Computed values

When Sc2Hf3C4P (space group R3m) is calculated with MACE-MPA-0 (machine-learned potential), the heat of formation is -0.89 eV per atom.
When Ta3NbO10 (space group Pmm2) (biaxial ε_∥ = +2%, (100) plane) is calculated with PET-OMAD-S (machine-learned potential), the strain energy is 14.24 meV atom⁻¹ and the mean in-plane stress σ_∥ (positive = tensile) is 8.522 GPa.
When CuNiCl4 (space group Cmmm) is calculated with LAK, the net spin moment is 0.32 μB/atom.
We ran HSE03 on InGaAlAs3 (space group P3m1) and found that its calculated energy gap is 0.62 eV.
When SnGeO4 (space group Pnc2) is calculated with HSE03, the calculated energy gap is 2.42 eV.
When Sc2CO (space group R-3m) (biaxial ε_∥ = +0.8%, (0001) plane) is calculated with r²SCAN, the unit cell dimension a is 3.269 angstrom, the lattice parameter c is 15.83 angstrom, the ρ is 4.011 g/cm3, the mean nearest-neighbour (NN) spacing is 2.286 angstrom, the minimum first-shell distance around O is 2.336 angstrom and the longest O–neighbour distance in the first coordination sphere is 2.336 angstrom.
We ran GGA-PBE on Cr3InN4 (space group Pm-3m) (remark: not the ground state) and found that its Voigt–Reuss–Hill shear modulus is 121.5 GPa, its VRH Young's modulus is 304.8 GPa, its elastic constant C11 is 363.7 GPa, its elastic constant C12 is 127.7 GPa, its elastic constant C44 is 124.0 GPa and its largest atomic spin magnetic moment is 2.522 μ_B.
We ran r²SCAN on TaNbO5 (space group P2/m) (biaxial ε_∥ = +0.5%, (100) plane) (remark: doubtful) and found that its electron band mass is 0.70 m0.
When Fe6PtCo (space group P4/mmm) ((110) biaxial strain, ε_∥ = +3%, ε_⊥ = 0) is calculated with GGA-PBEsol (remark: doubtful), the strain energy is 27.87 meV atom⁻¹.
We ran PBE+U on FeAl3B6O15 (space group R3) and found that its unit cell dimension a is 11.75 angstrom and its lattice parameter c is 6.564 angstrom.
When MoSeTe (space group P-6m2) is calculated with PET-MAD-S 1.6+D3(BJ) (machine-learned potential), the Voigt–Reuss–Hill shear modulus is 29.27 GPa, the VRH Young's modulus is 69.68 GPa, the elastic constant C11 is 140.4 GPa, the elastic constant C12 is 16.36 GPa, the elastic constant C13 is 11.24 GPa and the elastic constant C33 is 38.98 GPa.
When MgZn4S4Se (space group R3m) (+4.5% [0001] uniaxial strain) is calculated with r2SCAN+D4, the calculated energy gap is 1.87 eV.